DFT results

formula & symmetry & case & functional & ionization potential [eV] \\
\hline
(100)-oriented orthorhombic La2SnS5 surface & No. 55 & 7.9 Å thick film & GGA-PBE & 6.2 \\
ZrSiN2F2 & - & thin (010)-oriented layer, film thickness ~7 Å, plane indexed on the ordered lattice, Cl replacing the outermost F atoms & GGA-PBEsol & 5.9 \\